{"formula": "α-cristobalite SiO2(101) slab bearing 4.9 single silanols (≡Si-OH) per square nanometer of surface", "case": "gain peak (mostly the O-H stretch of OH bonded to Si) in the infrared difference spectrum (after less before, reacting groups only, field normal to the surface, 20 cm-1 line width) of the step Hf-O-H* + TiCl4 → Hf-O-TiCl3* + HCl (earlier: HfCl4 binds at O-H and loses Cl as HCl, then H2O replaces the grafted group's Cl with OH, releasing HCl (three times)), cell area 1.6 nm²", "xc": "r2SCAN+rVV10", "remark": "not checked against measurements; the product may have lower forms", "height-matched single-line IR intensity gained per simulation cell [km/mol]": 1.4}
{"formula": "β-Si3N4(0001) with 6.0 NH2 and 6.0 NH per nm²", "case": "gain peak (mostly the antisymmetric C-H stretch of CH3 bonded to C) in the infrared difference spectrum (after less before, reacting groups only, field normal to the surface, 20 cm-1 line width) of the step N-H* + Ru(EtCp)(dmpd) → N-Ru(EtCp)* + Hdmpd (dmpd = 2,4-dimethylpentadienyl), 1.5 nm² cell", "xc": "r2SCAN+rVV10", "remark": "not checked against measurements; the product may have lower forms", "height-matched single-line IR intensity gained per simulation cell [km/mol]": 7.5}
{"formula": "hydroxylated monoclinic HfO2(-111), with 2.3 terminal OH and 2.3 bridging OH per nm²", "case": "gain peak (mostly the O-H stretch of hydrogen-bonded OH bonded to two Hf) in the infrared difference spectrum (after less before, reacting groups only, field normal to the surface, 20 cm-1 line width) of the step O-H* + ZrCl4 → O-ZrCl3* + HCl, 1.3 nm² cell", "xc": "r2SCAN+rVV10", "remark": "not checked against measurements; the product may have lower forms", "height-matched single-line IR intensity gained per simulation cell [km/mol]": 27}
{"formula": "AlN(10-10), with one OH on each top Al and one H on each top N", "case": "gain peak (mostly the O-H stretch of weakly hydrogen-bonded OH bonded to Al) in the infrared difference spectrum (after less before, reacting groups only, field normal to the surface, 20 cm-1 line width) of the step O-H* + SiMe3(NMe2) → O-SiMe3* + HNMe2, 0.9 nm² cell", "xc": "r2SCAN+rVV10", "remark": "not checked against measurements; the product may have lower forms", "height-matched single-line IR intensity gained per simulation cell [km/mol]": 62}
{"formula": "bare Co(0001)", "case": "gain peak (mostly the up-and-down vibration of H bonded to three Co) in the infrared difference spectrum (after less before, reacting groups only, field normal to the surface, 20 cm-1 line width) of the step aniline → NHPh* + H* (aniline dissociates at a bond to H), 0.8 nm² cell", "xc": "r2SCAN+rVV10", "remark": "not checked against measurements; the product may have lower forms", "height-matched single-line IR intensity gained per simulation cell [km/mol]": 2.4}
{"formula": "hydroxylated alpha-Al2O3 (0001) carrying 15.3 × 10¹⁴ bridging OH/cm²", "case": "gain peak (mostly the O-H stretch of weakly hydrogen-bonded OH bonded to two Al; the 3rd highest in wavenumber of 3 such) in the infrared difference spectrum (after less before, reacting groups only, field normal to the surface, 20 cm-1 line width) of the step Ru(dmbd)(CO)3 → Ru(dmbd)(CO)2* + CO (dmbd = 2,3-dimethylbutadiene), cell area 1.4 nm²", "xc": "r2SCAN+rVV10", "remark": "not checked against measurements; the product may have lower forms", "height-matched single-line IR intensity gained per simulation cell [km/mol]": 150}